{"compound": "BaCu3Sb2", "space_group": "C2/m", "method": "r2SCAN meta-GGA", "nearest neighbours (Cu–Cu) [Å]": 2.41, "nearest neighbours (Cu–Sb) [Å]": 2.56, "nearest neighbours (Ba–Sb) [Å]": 3.48}
{"compound": "LaZn2Sn2", "space_group": "Cmcm, #63", "method": "r2SCAN meta-GGA", "nearest neighbours (Zn–Zn) [Å]": 2.60, "nearest neighbours (Zn–Sn) [Å]": 2.79, "nearest neighbours (Sn–Sn) [Å]": 3.15, "nearest neighbours (La–Sn) [Å]": 3.26}